Calculated properties

- low-density amorphous structure of InGaZnO4 at 5.24 grams per cubic centimetre, O atom (bonded to 2 In, 1 Ga and 1 Zn at 1.93 to 2.22 Å), pristine structure from quench run 5: r2SCAN with semicore states (remark: such values missed their lab check; a learned potential made the glass) quadrupole coupling C_Q of ¹⁷O 2.90 MHz